ScInAlN3 in P3m1, (11-20) surface, 9.4 Å film by revPBE → ionization potential 3.86 eV
LaY intermetallic in P-6m2, (11-20) face, 8.9 Å film by DFT-LDA → E_vac − EF 3.09 eV
ordered Ta0.5Nb0.5As2 in Cm, (010) face, 10.1 Å film by r2SCAN meta-GGA → mean NN distance 2.563 angstrom, slab thickness between the outermost nuclei 8.777 angstrom, shortest interatomic distance d_min 2.445 angstrom
Fe2Pt3Co3 in P-4m2, neutral Fe-on-Co antisite (next to 4 Co, 4 Fe and 4 Pt), 32-atom cell by GGA-PBE → average outward displacement of the defect's nearest neighbors 0.017 angstrom, maximum host-atom displacement Δr_max 0.046 angstrom